Within DD-r2SCAN + one-dimensional multiphonon theory with HSE06 coupling, a pair made of a Sn atom occupying a Hf lattice site and an O-site vacancy in m-hafnia (O site with Hf coordination number 3 and average bond distance 2.08 Å, supercell moment 1 μB for charge -1, 0 μB for charge -2) (remark: such values missed their lab check badly, and real capture can be far faster) is found to have an electron capture cross section by direct multiphonon emission at 300 K for the defect in charge state -1 of 1.1e-16 cm².